Calculated properties

Ba2 Nb1 O6 Sc1 (Amm2, no. 38) was studied in DFT-PBEsol, where its ε_s equals 34.3. Experiment gives Ba2 Nb1 O6 Sc1 (phase not stated) a static permittivity of 35.7 (ceramic, microwave).

Within r²SCAN+D3(BJ)-ATM, H₈NC₃Cl (P2₁/c, no. 14) (uniaxially strained by +1.2% along [010]) is found to have an ε_s of 4.0.

Bi1 Ge1 Li1 Te3 (P3m1, no. 156) was studied in DFT-PBEsol (remark: doubtful), where its ε_s equals 100.6.

Within DFT (r2SCAN), Li2 O8 Ti3 Zn1 (P2₁3, no. 198) (under biaxial strain of -0.8% in the (001) plane) is found to have an ε_s of 28.2. In the lab, unstrained Li2 O8 Ti3 Zn1 (P4332) shows a static permittivity of 26.68 (ceramic, microwave frequency, molten-salt powder, sintered at 975 C).

Within DFT-PBEsol, Be2 Cu1 In1 Te4 (I4̄2m, no. 121) (remark: doubtful) is found to have an ε_s of 11.8.

Mg3 Se1 Te2 (I4̄m2, no. 119) was studied in DFT-PBEsol, where its ε_s equals 7.8.

Within DFT (r2SCAN), Lu3 Nb1 O7 (Pnma, no. 62) is found to have an ε_s of 24.9.

SrIn₂S₄ (strontium indium sulfide) (I422, no. 97) was studied in DFT-PBEsol, where its ε_s equals 12.4.

rosiaite-type lead metaantimonate ([11̄00] axis strained by +1.5%, remaining dimensions unchanged) was studied in DFT-PBEsol, where its ε_s equals 17.4.

Within DFT-PBEsol, InF₃ (indium fluoride) (R3̄c, no. 167) (cell parameters taken from IrF₃) is found to have an ε_s of 9.9.

Cd1 K2 P2 Rb2 (R3̄m, no. 166) was studied in DFT-PBEsol (remark: doubtful), where its ε_s equals 8.9.

Within DFT-PBEsol, Bi6 O12 Te1 (R3̄, no. 148) is found to have an ε_s of 32.4.